MACE-MPA-0 (machine-learned potential) run on ordered LiInSi0.5Ge1.5O6 (P1) finished: shear modulus (Hill average) = 44.55 GPa, Young's modulus (Hill average) = 114.8 GPa, Poisson's ratio (Hill average) = 0.288, longitudinal speed of sound in a polycrystal = 5.735 km/s, transverse speed of sound in a polycrystal = 3.128 km/s, elastic Debye temperature = 448.4 K
MACE-MPA-0 (machine-learned potential) run on Sr2AlNbO6 (P4/mmm) finished: shear modulus (Hill average) = 97.30 GPa, Young's modulus (Hill average) = 242.2 GPa, elastic constant C11 = 316.9 GPa, elastic constant C12 = 94.00 GPa, elastic constant C13 = 95.08 GPa, elastic constant C33 = 235.3 GPa
PET-OMat-S (machine-learned potential) run on HfZrTiN3 (C2/m) finished: shear modulus (Hill average) = 134.9 GPa, Young's modulus (Hill average) = 340.1 GPa, Poisson's ratio (Hill average) = 0.260, longitudinal speed of sound in a polycrystal = 6.844 km/s, transverse speed of sound in a polycrystal = 3.896 km/s, elastic Debye temperature = 576.3 K
MACE-MPA-0 (machine-learned potential) run on Ga2AlNP2 (P3m1), on the lattice of In2AlNP2 finished: shear modulus (Hill average) = 16.95 GPa, Young's modulus (Hill average) = 45.47 GPa, elastic constant C11 = 68.30 GPa, elastic constant C12 = 54.95 GPa, elastic constant C13 = 17.07 GPa, elastic constant C33 = 114.4 GPa